{"formula": "LuCu6In4GaO12", "sg": "P-31m, trigonal", "xc": "r²SCAN", "net magnetic moment μ [Bohr magnetons per atom]": 0.00}
{"formula": "Sr4Sn2Se9", "sg": "Pbam, orthorhombic", "xc": "r2SCAN+rVV10", "net magnetic moment μ [Bohr magnetons per atom]": 0.00}